Simulation summary

Formula, Space group, Theory, Result, experimental value
monoclinic F2O4SeSr2, #15, r2SCAN shifted to the HSE06 gap, refractive index at long wavelengths 1.65; electronic permittivity 2.72; refractive index at 589 nm 1.66; birefringence at long wavelengths 0.022; birefringence at 589 nm 0.023; Abbe number 66, -
Ag2Te3S, Cc, r2SCAN+rVV10 shifted to the HSE06 gap, refractive index at long wavelengths 5.14; electronic permittivity 26.4; refractive index at 589 nm 3.71; birefringence at long wavelengths 0.826; birefringence at 589 nm 0.939; onset of direct absorption at 1 per μm 0.80 eV, -
monoclinic Sb2Te3, #12, r2SCAN shifted to the HSE06 gap + SOC, refractive index at long wavelengths 5.46; electronic permittivity 29.8; refractive index at 589 nm 4.70; birefringence at long wavelengths 1.662; birefringence at 589 nm 2.690; onset of direct absorption at 1 per μm 0.50 eV, "Sb2Te3 (R-3m): electronic permittivity = 51 (in the basal plane, 300 K, infrared reflectance); Sb2Te3 (trigonal, R-3m): refractive index = 9"
monoclinic Cr3O14P4Sr, #14, r2SCAN+U shifted to the HSE06 gap, refractive index at long wavelengths 1.66; electronic permittivity 2.74; refractive index at 589 nm 1.67; birefringence at long wavelengths 0.022; birefringence at 589 nm 0.022; Abbe number 66, -
RbAgPtCl6, P312, r2SCAN+rVV10 shifted to the HSE06 gap, refractive index at long wavelengths 1.87; electronic permittivity 3.48; refractive index at 589 nm 1.95; birefringence at long wavelengths 0.062; birefringence at 589 nm 0.102; onset of direct absorption at 1 per μm 2.73 eV, -
rhombohedral Br6CsNp, #166, r2SCAN+rVV10 shifted to the HSE06 gap, refractive index at long wavelengths 2.03; electronic permittivity 4.12; refractive index at 589 nm 2.35; birefringence at long wavelengths 0.017; birefringence at 589 nm 0.087; onset of direct absorption at 1 per μm 2.03 eV, -
trigonal CdF9K3Mn2, #164, r2SCAN+U shifted to the HSE06 gap, refractive index at long wavelengths 1.48; electronic permittivity 2.18; refractive index at 589 nm 1.49; birefringence at long wavelengths 0.000; birefringence at 589 nm 0.000; Abbe number 60, -
orthorhombic KNaS, #62, r2SCAN shifted to the HSE06 gap, refractive index at long wavelengths 1.85; electronic permittivity 3.43; refractive index at 589 nm 1.92; birefringence at long wavelengths 0.019; birefringence at 589 nm 0.025; Abbe number 17, -
trigonal AgNp2O9Rb3, #164, r2SCAN shifted to the HSE06 gap + SOC, refractive index at long wavelengths 2.26; electronic permittivity 5.12; refractive index at 589 nm 2.58; birefringence at long wavelengths 0.047; birefringence at 589 nm 0.226; onset of direct absorption at 1 per μm 1.97 eV, -
orthorhombic FO4PU, #62, r2SCAN+U shifted to the HSE06 gap, refractive index at long wavelengths 1.75; electronic permittivity 3.05; refractive index at 589 nm 1.77; birefringence at long wavelengths 0.041; birefringence at 589 nm 0.044; Abbe number 38, -
triclinic C32H26N2O12, #2, r2SCAN+rVV10 shifted to the HSE06 gap, refractive index at long wavelengths 1.92; electronic permittivity 3.67; refractive index at 589 nm 1.84; birefringence at long wavelengths 0.410; birefringence at 589 nm 1.014; onset of direct absorption at 1 per μm 1.64 eV, -
rhombohedral IrMgNi2O6, #146, r2SCAN+U shifted to the HSE06 gap, refractive index at long wavelengths 3.42; electronic permittivity 11.7; refractive index at 589 nm 2.53; birefringence at long wavelengths 0.091; birefringence at 589 nm 0.193; onset of direct absorption at 1 per μm 1.05 eV, -
monoclinic CaPZn, #12, r2SCAN shifted to the HSE06 gap, refractive index at long wavelengths 3.19; electronic permittivity 10.2; refractive index at 589 nm 4.03; birefringence at long wavelengths 0.182; birefringence at 589 nm 0.306; onset of direct absorption at 1 per μm 1.53 eV, -
orthorhombic Bi5BrO7, #64, r2SCAN shifted to the HSE06 gap + SOC, refractive index at long wavelengths 2.30; electronic permittivity 5.27; refractive index at 589 nm 2.40; birefringence at long wavelengths 0.037; birefringence at 589 nm 0.042; Abbe number 16, -
tetragonal AcNaPb2Se4, #139, r2SCAN shifted to the HSE06 gap + SOC, refractive index at long wavelengths 3.55; electronic permittivity 12.6; refractive index at 589 nm 3.99; birefringence at long wavelengths 0.127; birefringence at 589 nm 0.086; onset of direct absorption at 1 per μm 0.59 eV, -
orthorhombic BaF8Mo2, #71, r2SCAN+U shifted to the HSE06 gap, refractive index at long wavelengths 1.64; electronic permittivity 2.69; refractive index at 589 nm 1.66; birefringence at long wavelengths 0.069; birefringence at 589 nm 0.074; Abbe number 50, -
orthorhombic Ca2HfS5Zn, #36, r2SCAN shifted to the HSE06 gap, refractive index at long wavelengths 2.46; electronic permittivity 6.03; refractive index at 589 nm 2.63; birefringence at long wavelengths 0.090; birefringence at 589 nm 0.141; onset of direct absorption at 1 per μm 2.47 eV, -
rhombohedral BeS, #160, r2SCAN shifted to the HSE06 gap, refractive index at long wavelengths 2.22; electronic permittivity 4.93; refractive index at 589 nm 2.28; birefringence at long wavelengths 0.003; birefringence at 589 nm 0.003; Abbe number 33, -
orthorhombic Cl4CuLiRb2, #70, r2SCAN+rVV10 shifted to the HSE06 gap, refractive index at long wavelengths 1.65; electronic permittivity 2.71; refractive index at 589 nm 1.67; birefringence at long wavelengths 0.017; birefringence at 589 nm 0.018; Abbe number 46, -
trigonal BaO6PaU, #163, r2SCAN shifted to the HSE06 gap, refractive index at long wavelengths 1.87; electronic permittivity 3.51; refractive index at 589 nm 1.90; birefringence at long wavelengths 0.165; birefringence at 589 nm 0.178; Abbe number 39, -
Ag2TiSnS4, Pmn21, r2SCAN shifted to the HSE06 gap, refractive index at long wavelengths 2.90; electronic permittivity 8.39; refractive index at 589 nm 3.71; birefringence at long wavelengths 0.350; birefringence at 589 nm 0.711; onset of direct absorption at 1 per μm 1.89 eV, -
LiPbPO4, Pna21, r2SCAN shifted to the HSE06 gap, refractive index at long wavelengths 1.83; electronic permittivity 3.37; refractive index at 589 nm 1.87; birefringence at long wavelengths 0.009; birefringence at 589 nm 0.011; Abbe number 37, -
hexagonal AgSbSr, #194, r2SCAN+rVV10 shifted to the HSE06 gap, refractive index at long wavelengths 3.49; electronic permittivity 12.2; refractive index at 589 nm 4.45; birefringence at long wavelengths 0.534; birefringence at 589 nm 0.231; onset of direct absorption at 1 per μm 1.02 eV, -
Na2Tl2OBr2, I4/mmm, r2SCAN+rVV10 shifted to the HSE06 gap, refractive index at long wavelengths 2.08; electronic permittivity 4.31; refractive index at 589 nm 2.19; birefringence at long wavelengths 0.080; birefringence at 589 nm 0.118; Abbe number 12, -
monoclinic F3Rh, #15, r2SCAN shifted to the HSE06 gap, refractive index at long wavelengths 2.12; electronic permittivity 4.49; refractive index at 589 nm 2.39; birefringence at long wavelengths 0.212; birefringence at 589 nm 0.505; onset of direct absorption at 1 per μm 2.46 eV, -
orthorhombic CsO6PaW, #74, r2SCAN shifted to the HSE06 gap, refractive index at long wavelengths 2.05; electronic permittivity 4.20; refractive index at 589 nm 2.12; birefringence at long wavelengths 0.019; birefringence at 589 nm 0.015; Abbe number 19, -
tetragonal O5PdPm2Ra, #127, r2SCAN shifted to the HSE06 gap, refractive index at long wavelengths 2.17; electronic permittivity 4.70; refractive index at 589 nm 2.22; birefringence at long wavelengths 0.069; birefringence at 589 nm 0.086; Abbe number 28, -
orthorhombic O3VZn, #62, r2SCAN+U shifted to the HSE06 gap, refractive index at long wavelengths 2.51; electronic permittivity 6.32; refractive index at 589 nm 2.74; birefringence at long wavelengths 0.354; birefringence at 589 nm 0.515; onset of direct absorption at 1 per μm 2.36 eV, -
triclinic C8H6ClN3O, #2, r2SCAN+rVV10 shifted to the HSE06 gap, refractive index at long wavelengths 1.82; electronic permittivity 3.31; refractive index at 589 nm 1.87; birefringence at long wavelengths 0.531; birefringence at 589 nm 0.606; Abbe number 21, -
triclinic Cs2Fe(SO4)2·2H2O, #2, r2SCAN+U shifted to the HSE06 gap, refractive index at long wavelengths 1.59; electronic permittivity 2.53; refractive index at 589 nm 1.60; birefringence at long wavelengths 0.025; birefringence at 589 nm 0.027; Abbe number 67, -
gillespite II (BaFeO10Si4), -, r2SCAN+U shifted to the HSE06 gap, refractive index at long wavelengths 1.62; electronic permittivity 2.63; refractive index at 589 nm 1.64; birefringence at long wavelengths 0.013; birefringence at 589 nm 0.015; Abbe number 56, "BaFeO10Si4 (gillespite, P4/ncc): refractive index = 1.619 (at 589 nm, along c), size of the birefringence = 0.002 (single crystal, at 589 nm)"
rhombohedral ErK4Se8Tb3, #166, r2SCAN+rVV10 shifted to the HSE06 gap, refractive index at long wavelengths 2.29; electronic permittivity 5.23; refractive index at 589 nm 2.43; birefringence at long wavelengths 0.127; birefringence at 589 nm 0.176; onset of direct absorption at 1 per μm 3.46 eV, -